DFT results

We ran DFT (PBEsol) on tetragonal Zr₂GeTiO₈ [I4̄] and found that its calculated Eg is 3.2 eV.

We ran mBEEF on hexagonal TiZrB₄ [P6/mmm] and found that its calculated Eg is 0.0 eV.

When cubic SrPbF₆ (strontium hexafluoroplumbate) [Fm3̄m] is calculated with r2SCAN+SOC, the calculated Eg is 4.7 eV.

We ran HISS on orthorhombic AlHBr [Immm] and found that its calculated Eg is 1.1 eV.

We ran AM05 on orthorhombic VIrO₄ [Cmmm] (lattice parameters set to RuIrO₄ values) and found that its calculated Eg is 0.0 eV.

We ran DFT-LDA on monoclinic Sr₂MgTeO₆ [C2/m] and found that its calculated Eg is 2.9 eV.

When trigonal VWSi₂C₄ [P3m1] (lattice parameters set to NbWSi₂C₄ values) is calculated with hybrid DFT (HSE06), the calculated Eg is 0.0 eV.

We ran mBEEF on hexagonal ScZrAg₄Ga₂ [P6̄m2] and found that its calculated Eg is 0.0 eV.